DFT results

Task: estimate the r²SCAN+rVV10 result for a surface Si atom (bonded to 3 Co and 3 Si, and to Cl of the adsorbate; 0.1 Å below the adsorbate-free surface's top heavy atom) beside reacted SiMeCl3 (split into CH3Cl2Si (on Co and Si) and Cl (on Co and Si)) on clean Si-Co-Si trilayer-terminated CoSi₂(111) (surface coverage 0.91 nm⁻²) (remark: other products may be lower).
Answer: shortest Si–Co bond length 2.21 angstrom, longest Si–Co bond 2.33 angstrom, smallest bond length d(Si–Si) 2.53 angstrom, upper end of the Si–Si bond-length range 2.58 angstrom and d(Si–Cl_ads) 2.17 angstrom